Calculated properties

## MnPd4CuGa2 in P4/mmm
r²SCAN results
remark: doubtful: it includes the strain energy of another functional's geometry
E_f: -0.53 eV per atom

## Co5MoCr2 in Cmmm, orthorhombic
AM05 results
E_f: 0.06 eV per atom

## RhGe2 in Fm-3m
RPA@r2SCAN results
E_f: -0.23 eV per atom

## InPtNb in P-62m, hexagonal
PET-OMAD-S (machine-learned potential) results
E_f: -0.33 eV per atom

## ordered GeSe0.25Te0.75 in Cm, monoclinic
SG4 results
E_f: -0.14 eV per atom

## Ce2AsCl2I in P4mm, tetragonal
PBEsol results
E_f: -1.60 eV per atom

## BiAuF6 in Fm-3m, cubic
r²SCAN results
E_f: -1.72 eV per atom

## NiCu3V12 in I4/mmm, tetragonal
MACE-MPA-0 (machine-learned potential) results
E_f: 0.04 eV per atom

## ScPdNS in P4/mmm
r²SCAN results
E_f: -0.91 eV per atom

## CdPb2S3 in Amm2, orthorhombic
PBEsol results
E_f: -0.46 eV per atom

## Hf2Ca3S7 in I4/mmm, tetragonal
PET-OMat-S (machine-learned potential) results
E_f: -1.63 eV per atom

## SnCd2SiAs4 in Aem2, orthorhombic
PBEsol results
E_f: -0.07 eV per atom

## HgGa2O2Se2 in P1
PBEsol results
E_f: -0.91 eV per atom

## MgGeAl2In2S8 in Cm, monoclinic
MS-B86bl results
remark: doubtful: it includes the strain energy of another functional's geometry
E_f: -0.71 eV per atom

## ZnCuRhY3Mg3 in P-62m, hexagonal
r²SCAN results
E_f: -0.42 eV per atom

## Pb2ZrCaO6 in P4mm, tetragonal
r²SCAN results
E_f: -2.27 eV per atom